Calculated properties

[LAK on r²SCAN geometries] InGaZnO₄ (amorphous, low density, 4.75 g/cm³), O atom (neighbours Ga at 1.83 Å (which has 4 O), In at 2.08 Å (5 O), Zn at 2.29 Å (5 O); 3.76 Å from the defect) at an O vacancy holding one H (charge -1; as H on metal; the missing O was bonded to 3 In; nearest metals In at 2.0 Å, In at 2.6 Å, In at 2.9 Å, Zn at 3.1 Å and In at 3.6 Å) (remark: such values missed their lab check; a learned potential made the glass; metals trap two of the electrons, and in HSE06 such forms are almost never as stable as charge +1; the sign means little, as η is near 1): C_Q(¹⁷O) = -4.14 MHz, asymmetry ηQ of the quadrupole coupling tensor = 0.96